film of PdGe(101) on LaSeF(0001) / r2SCAN+rVV10 (remark: this method failed a lab check: work of separation) / work of separation W_sep: 0.874 J/m^2
scandium dioxide (#12) / r²SCAN / atomic volume: 10.5 A^3/atom
Fd-3m Mg2GeO4(110) on F-43m InP(110) / r2SCAN+rVV10 with HSE06 band edges / valence band offset ΔEv (positive if lower in InP): -2.65 eV / conduction band offset ΔEc (positive if lower in InP): 1.21 eV
Pb(111) on SrHfO3(001) (orthorhombic perovskite structure) / r2SCAN+rVV10 / equilibrium interfacial distance d0: 2.53 Å
I4/m Zr5Te4(110) on Pnma NaMgF3(101) / r2SCAN+rVV10 with HSE06 band edges (remark: this method failed a lab check: a barrier's change between two metals on one substrate) / Schottky barrier Φn: 2.35 eV / Schottky barrier Φp: 7.25 eV
LiC(101) on AlInP2(100) [zincblende (110)] / r2SCAN+rVV10 with HSE06 band edges / valence band offset ΔEv (positive if lower in AlInP2): -2.56 eV / conduction band offset ΔEc (positive if lower in AlInP2): -0.0998 eV
P42/mnm SnO2(100) on Fm-3m CaO(100) / r2SCAN+rVV10 / work of separation W_sep: 0.524 J/m^2 / minimum interfacial distance: 2.60 Å / interface dipole potential step ΔV: 1.56 eV
Ta(110) deposited on orthorhombic perovskite-structured LaScO3(001) / r2SCAN+rVV10 (remark: this method failed a lab check: a work of adhesion's change between two substrates) / work of separation W_sep: 2.31 J/m^2 / W_adh (upper limit 2 × metal surface energy): 2.31 J/m^2 / equilibrium contact angle: 101 degrees
film of TeO2(110) on TlInS2(0001) / r2SCAN+rVV10 / work of separation W_sep: 0.752 J/m^2 / minimum interfacial distance: 2.59 Å / interface dipole potential step ΔV: -0.396 eV
CdAlBiTe(01-18) slab (#160) / r²SCAN / surface energy σ: 0.37 J/m^2
Ta3VC4 (#221) / PBEsol / elastic shear modulus: 229 GPa / modulus of elasticity: 559 GPa
Rh(111) on ZnGa2O4(001) (spinel structure) / r2SCAN+rVV10 (remark: this method failed a lab check: a work of adhesion's change between two substrates) / work of separation W_sep: 1.37 J/m^2 / W_adh (upper limit 2 × metal surface energy): 1.37 J/m^2 / equilibrium contact angle: 119 degrees
Pm-3m PrMg(110) on C2/m Zn2V2O7(021) / r2SCAN+rVV10 (remark: this method failed a lab check: work of separation) / work of separation W_sep: 3.08 J/m^2
A15 W(110)/Lu2Sn2O7(110) contact / r2SCAN+rVV10 with HSE06 band edges (remark: this method failed a lab check: a barrier's change between two metals on one substrate) / Schottky barrier Φn: 0.997 eV / Schottky barrier Φp: 3.45 eV
Pb3O4(100) on GaAs(110) / r2SCAN+rVV10 with HSE06 band edges / valence band offset ΔEv (positive if lower in GaAs): -0.649 eV / conduction band offset ΔEc (positive if lower in GaAs): -0.213 eV
a-Sc0.7B0.3O1.5 deposited on 4H-SiC / r²SCAN (remark: a learned potential made the glass) / density ρ of the insulating film: 2.96 g/cm³ / insulator's high-frequency relative permittivity ε∞: 3.35